First-principles data

compound & space group & method & calculated minimum direct band gap [eV] \\
\hline
SrAgSF & P4/nmm & HSE06@PBE & 2.391 \\